Within rev-vdW-DF2, the reaction CH2CCHCHCHCCH* → CHCCHCHCHCCH* + H* on Rh(100) (remark: not checked against measurements) is found to have a reaction energy (each species adsorbed separately) of -0.42 eV.
SiOC(CH<sub>3</sub>)(CHC(CH<sub>3</sub>)(O))* → acac* + Si* on the Pt(111) surface (acac: acetylacetonate) was studied in r²SCAN+rVV10//rev-vdW-DF2 (remark: not checked against measurements), where its reaction energy (each species adsorbed separately) equals 0.77 eV.
Within HSE06-D3(BJ)//r²SCAN+rVV10 with a ωB97M-V cluster correction, the reaction Si2Cl6(g) → SiCl3* + SiCl3* (dissociative adsorption) at the two atoms of one dimer (bare Ge and bare Ge) on otherwise H-covered Ge(001)-2×1 (2.56 nm² cell) (remark: not checked against measurements; other bonds change too) is found to have a reaction energy (from the separated reactants to the product) of -2.74 eV.
the reaction MoH(Cp)* → Mo(Cp)* + H* on Si-terminated Mo5Si3(110) was studied in r²SCAN+rVV10//rev-vdW-DF2 (remark: this method puts whole depositions too far uphill), where its reaction energy (each species adsorbed separately) equals -0.11 eV.